{"formula": "YPd2Ge2", "sg": "I4/mmm", "xc": "r2SCAN", "volume [Å³ per atom]": 18.2}
{"formula": "Hf2InN", "sg": "P63/mmc", "xc": "r2SCAN", "volume [Å³ per atom]": 16.7}
{"formula": "Nb2NiSe4S2", "sg": "C2/m", "xc": "r2SCAN+rVV10", "volume [Å³ per atom]": 21.1}
{"formula": "Cd0.75Fe0.25Se", "sg": "P63mc", "case": "random substitutional alloy", "xc": "r2SCAN+rVV10", "volume [Å³ per atom]": 26.8}